DFT-r2SCAN predicts that an In atom (bonded to 5 O; 3.65 Å from the defect) at an O vacancy holding one H (charge -1; as H on metal; the missing O was bonded to 3 In; nearest metals In at 2.1 Å, In at 2.1 Å, In at 3.1 Å, In at 3.6 Å and Ga at 3.7 Å) in non-crystalline In–Ga–Zn oxide with [In]:[Ga]:[Zn] = 10:1:1 (remark: not checked against measurements; a learned potential made the glass; it may ionize in a larger cell; metals trap two of the electrons, and in HSE06 such forms are almost never as stable as charge +1; includes a lasting rearrangement of the glass; without the cell's charged background, about 0.2 eV higher per unit of positive charge; with the core hole its sign may differ) has an initial-state ΔBE(In 1s) vs. the In mean in the defect-free film of 0.09 eV and a defect-induced initial-state shift in the In 1s binding energy of the same atom of 0.02 eV. DFT-r2SCAN gives an In atom (bonded to 6 O; 3.44 Å from the defect) at interstitial H (charge +1; as a hydroxyl; nearest metals Zn at 2.4 Å, Zn at 2.4 Å, Zn at 2.5 Å, Zn at 2.7 Å and Zn at 2.8 Å) in non-crystalline In–Ga–Zn oxide with [In]:[Ga]:[Zn] = 1:1:4 (remark: not checked against measurements; a learned potential made the glass; without the cell's charged background, about 0.2 eV higher per unit of positive charge; with the core hole its sign may differ) an initial-state ΔBE(In 1s) vs. the In mean in the defect-free film of 0.37 eV and a defect-induced initial-state shift in the In 1s binding energy of the same atom of 0.00 eV.